Calculated properties

| formula | symmetry | case | functional | remark | ²⁹Si Fermi contact term [MHz] | ²⁹Si dipolar hyperfine coupling T (A∥ = a_iso + 2T) [MHz] |
|---|---|---|---|---|---|---|
| diamond cubic Si | Fd-3m | interstitial Mo, charge +1, spin 1/2, about C3v symmetry, nucleus: Si with 4 Si at 2.36 to 2.37 Å, 5.93 Å from the atom with the most spin, mean of 3 alike | DFT-HSE06 | sensitive to the k-mesh; the isotropic part lacks core polarization | -6.35 | -1.03 |